DFT results

formula & symmetry & system & experimental value & functional & remark & result \\
\hline
TeI4 & I41/amd & +1.5% uniaxial strain along [001] & - & rev-vdW-DF2 & - & hole effective mass (harmonic mean over directions) 1.439 m_e; strain-induced change in total energy 0.430 meV per atom; uniaxial tensile stress (negative in compression) 0.243 GPa \\
CsRbNa2SeS & Amm2 & - & - & r2SCAN & - & hole effective mass (harmonic mean over directions) 1.319 m_e; ΔE relative to the Imm2 configuration -1.087 meV per atom \\
C6H10N4O & P-1 & - & - & r²SCAN+D3(BJ) & doubtful & hole effective mass (harmonic mean over directions) 4.654 m_e \\
LuAsO3 & R3m & - & - & HSE06 & doubtful & hole effective mass (harmonic mean over directions) 4.307 m_e \\
B6NP5 & Pmm2 & -1.5% biaxial strain in the (001) plane & - & TASK & - & hole effective mass (harmonic mean over directions) 0.300 m_e; median photon energy of the optical transitions 7.177 eV \\
C4H16B5NO11 & P1 & +0.75% biaxial strain in the (001) plane & - & r²SCAN+D3(BJ) & doubtful: the cell isn't fully relaxed & hole effective mass (harmonic mean over directions) 8.063 m_e; strain-induced change in total energy 0.131 meV per atom; average in-plane stress (tensile positive) 0.179 GPa \\
C4H6N4O3S2 & P-1 & at 1 GPa & - & N12 & doubtful & hole effective mass (harmonic mean over directions) 6.066 m_e \\
MgSbTe2Br & C2/m & - & - & GLLB-SC & doubtful & hole effective mass (harmonic mean over directions) 0.562 m_e \\
KYbBr3 & Pm-3m & - & - & PBEsol & doubtful & hole effective mass (harmonic mean over directions) 1.282 m_e \\
Ba2LaTaO6 & R-3 & -0.75% strain applied along the [1-100] axis & - & r2SCAN & doubtful & hole effective mass (harmonic mean over directions) 1.678 m_e \\
chalcopyrite zinc silicon phosphide & I-42d & (001) plane strained biaxially by -1.6% & unstrained ZnSiP2 (I-42d): hole mass = 0.4 m_e (300 K, Hall effect) & LDA & - & hole effective mass (harmonic mean over directions) 0.273 m_e \\
SrAl2TiO6 & R32 & at the lattice parameters of SrAl2ZrO6 & - & PBEsol & - & hole effective mass (harmonic mean over directions) 1.048 m_e \\